DFT results

LAK on r²SCAN geometries predicts that an O atom (bonded to 3 In and 1 Ga; 2.87 Å from the defect) at interstitial H (charge +1; as a hydroxyl; nearest metals Ga at 2.4 Å, In at 2.6 Å, In at 2.6 Å, In at 2.9 Å and Ga at 3.2 Å) in non-crystalline In–Ga–Zn oxide with [In]:[Ga]:[Zn] = 4:1:1 (remark: such values missed their lab check; a learned potential made the glass) has a C_Q (e²qQ/h) of ¹⁷O of -3.34 MHz.
r2SCAN predicts that an O atom (bonded to 2 Ga and 1 Zn at 1.84 to 2.05 Å) in non-crystalline In–Ga–Zn oxide with [In]:[Ga]:[Zn] = 2:1:3 (melt-quench model no. 2, without defects) (remark: such values missed their lab check; a learned potential made the glass) has a C_Q (e²qQ/h) of ¹⁷O of -4.27 MHz and an asymmetry η_Q of the quadrupole coupling tensor of 0.87.